First-principles data

Crystal & Symmetry & Functional & Result \\
\hline
UPd₃Fr₂S₆ & Fmmm & r2SCAN+rVV10 & U-site μ_spin magnitude (incl. SOC) 1.67 μB; spin contribution to the total magnetic moment with SOC 1.89 μB per formula unit \\
HgCs₃F₆ & P2₁/c & r2SCAN & Hg-site μ_spin magnitude (incl. SOC) 0.33 μB \\
UGeS & P4/nmm & r2SCAN & U-site μ_spin magnitude (incl. SOC) 1.99 μB \\
Au₆TiSc & Pmm2 & r2SCAN & Ti-site μ_spin magnitude (incl. SOC) 0.45 μB; spin contribution to the total magnetic moment with SOC 0.54 μB per formula unit \\
PuUO₅ & C2/c & r2SCAN+U & Pu-site μ_spin magnitude (incl. SOC) 3.28 μB \\
Mn₃Fr₂Cl₈ & C2/m & r2SCAN+U+rVV10 & Mn-site μ_spin magnitude (incl. SOC) 4.49 μB \\
Ag3TcI2Cl6 & C2/m & r2SCAN+rVV10 & Tc-site μ_spin magnitude (incl. SOC) 1.84 μB; spin contribution to the total magnetic moment with SOC 2.07 μB per formula unit \\
YbPd3B & Pm-3m & r2SCAN & Yb-site μ_spin magnitude (incl. SOC) 0.25 μB \\